First-principles data

Formula, Space group, System, Functional, Remark, Result
Co3PtNi2, -, "(001) film, about 10 Å thick, with Ru for the outermost Co", HISS, "doubtful: the run may have ended in a false, metastable or unconverged electronic or spin state", electronic density of states near the Fermi level (within about 0.2 eV) 0.208 states/eV per atom; spin polarization near EF -35.40 %; largest local magnetic moment (spin contribution) 2.381 μB
Ta4CN, C2/m, "(010) surface, 4.6 Å film", r²SCAN, -, electronic density of states near the Fermi level (within about 0.2 eV) 0.604 states/eV per atom
palladium zirconium antimonide PdZrSb2, -, "(100) slab, about 8 Å thick (on the ordered crystal's own axes), with Sn for the outermost Sb", HSE06, -, electronic density of states near the Fermi level (within about 0.2 eV) 0.536 states/eV per atom
intermetallic Sc3CoZn2, P4/mmm, "(110) surface plane, 9.0 Å film", HSE06, -, electronic density of states near the Fermi level (within about 0.2 eV) 0.470 states/eV per atom; spin polarization near EF -3.86 %; largest local magnetic moment (spin contribution) 1.636 μB
intermetallic MgYPdAu, -, "(110) slab, about 12 Å thick", PBEsol, -, electronic density of states near the Fermi level (within about 0.2 eV) 0.617 states/eV per atom
intermetallic CaCuIn, P-62m, "(10-10) surface plane, 6.4 Å film", r2SCAN+SOC, doubtful, electronic density of states near the Fermi level (within about 0.2 eV) 0.463 states/eV per atom
Ag2AsSe3, Imm2, "(010) surface, 6.0 Å film", BLYP, doubtful, electronic density of states near the Fermi level (within about 0.2 eV) 0.487 states/eV per atom
intermetallic Ag5Al4, I4/mmm, -, r²SCAN, -, electronic density of states near the Fermi level (within about 0.2 eV) 0.316 states/eV per atom
BaLaTe2, R-3m, -, HSE06, -, electronic density of states near the Fermi level (within about 0.2 eV) 0.428 states/eV per atom; average electron speed at the Fermi level 6.017 10⁵ m/s
MnNi2Zn, I4/mmm, -, HSE12s, "doubtful: the run may have ended in a false, metastable or unconverged electronic or spin state", electronic density of states near the Fermi level (within about 0.2 eV) 0.355 states/eV per atom; spin polarization near EF -37.41 %; largest local magnetic moment (spin contribution) 4.125 μB
Bi2AsSe, R-3m, -, r²SCAN, -, electronic density of states near the Fermi level (within about 0.2 eV) 0.527 states/eV per atom; average electron speed at the Fermi level 8.973 10⁵ m/s
ordered Sb2Se1.5Te1.5, Immm, "(100) surface plane, 8.5 Å film", r²SCAN, doubtful, electronic density of states near the Fermi level (within about 0.2 eV) 0.347 states/eV per atom